nickel monoaluminide (#221), substitutional Ge on the Al sublattice at an anti-phase boundary on (110), 1/2[1-11] shift, after a sideways translation away from the ideal geometry / RPBE on r2SCAN geometries (remark: not checked against measurements) / segregation energy (on the site nearest the fault plane, negative if bound): -0.299 eV
boron monoarsenide (#216), Tl_B at the (111) CTB, rotation-type twin, total supercell charge 0 / HSE06 on r2SCAN geometries (VASP) (remark: not checked against measurements) / segregation energy (on the site nearest the fault plane, negative if bound): -0.178 eV
CoSi(100) slab with one Ag atom substituted at the Co site 0.1 Å below its Co/Si-terminated surface / RPBE on rescaled rev-vdW-DF2 geometries (remark: the same calculation in rev-vdW-DF2 missed its lab check on pure metals) / segregation energy (from the like site 4.3 Å deep, negative if this site is favored): -2.23 eV
Mo (Im-3m), La on Mo's site at the coherent twin boundary on (112) / DFT-r2SCAN (remark: not checked against measurements) / segregation energy (on the site nearest the fault plane, negative if bound): -0.278 eV / segregation energy (on the lowest site near the fault, negative if bound): -0.595 eV
indium mononitride (#186), substitutional B on the In site at the (10-10) IDB*, charge state 0 / DFT-r2SCAN (remark: not checked against measurements) / segregation energy (on the site nearest the fault plane, negative if bound): -0.222 eV
elemental silicon (#227), C_Si at the (111) CTB, charge state 0 / PBEsol on rescaled r2SCAN geometries (VASP) (remark: not checked against measurements) / segregation energy (on the site nearest the fault plane, negative if bound): 0.031 eV / segregation energy (on the lowest site near the fault, negative if bound): -0.004 eV
ruthenium monoaluminide (#221), substitutional Pt on the Ru sublattice at an anti-phase boundary on (112), 1/2[11-1] shift, after a sideways translation away from the ideal geometry / PBEsol on r2SCAN geometries (remark: not checked against measurements) / segregation energy (on the site nearest the fault plane, negative if bound): 0.805 eV / segregation energy (on the lowest site near the fault, negative if bound): 0.337 eV
gallium(III) antimonide (#216), Na interstitial at the (111) intrinsic stacking fault, charge state +1 / HSE06 on r2SCAN geometries (remark: not checked against measurements) / segregation energy (on the lowest site in the fault, negative if bound, from the side of the polar fault on which the guest's energy is lower): -0.241 eV
iridium (#225), Zn_Ir at the (111) CTB / RPBE on r2SCAN geometries (remark: not checked against measurements) / segregation energy (on the site nearest the fault plane, negative if bound): -0.160 eV
InAs (F-43m), B on In's site at the antiphase boundary on (110), after sliding sideways from the ideal structure, charge 0 / PBEsol on r2SCAN geometries (remark: not checked against measurements; the reference site may not be converged) / segregation energy (on the site nearest the fault plane, negative if bound): -0.218 eV
metallic silver (#225), Li_Ag at the ISF on the (111) plane / PBEsol on rescaled r2SCAN geometries (VASP) (remark: not checked against measurements) / segregation energy (on the site nearest the fault plane, negative if bound): -0.005 eV
metallic rhodium (#225), Ge_Rh at the (111) CTB / DFT-r2SCAN (remark: not checked against measurements) / segregation energy (on the site nearest the fault plane, negative if bound): -0.055 eV / segregation energy (on the lowest site near the fault, negative if bound): -0.059 eV
Nb (Im-3m), Ti on Nb's site at the coherent twin boundary on (112), after sliding sideways from the ideal structure / PBEsol on r2SCAN geometries (remark: not checked against measurements) / segregation energy (on the site nearest the fault plane, negative if bound): -0.117 eV
carborundum (#186), one S atom replacing one Si atom at the (3,1)-type single Shockley SF on (0001), polytype 4H, Zhdanov numbers along the outward normal of the Si face, net charge 0 / PBEsol on rescaled r2SCAN geometries (VASP) (remark: not checked against measurements; a lower structure may be missing) / segregation energy (on the site nearest the fault plane, negative if bound, from the bulk's cubic site): -0.073 eV
BN (F-43m), Se on N's site at the coherent twin boundary on (111), a rotation twin, charge +1 / DFT-r2SCAN (remark: not checked against measurements) / segregation energy (on the site nearest the fault plane, negative if bound, from the side of the polar fault on which the guest's energy is lower): -0.167 eV
aluminum monophosphide (#216), Ca_Al at the ISF on the (111) plane, charge state -1 / HSE06 on r2SCAN geometries (VASP) (remark: not checked against measurements; uncertain by about 0.005 eV from the potential step across the fault) / segregation energy (on the site nearest the fault plane, negative if bound, from the side of the polar fault on which the guest's energy is lower): -0.130 eV